Simulation summary

As1 Cl3 Sr3 [Pm-3m, #221] was studied in HSE06, where its calculated direct band gap equals 2.42 eV and its calculated electronic band gap Eg with SOC included equals 2.35 eV.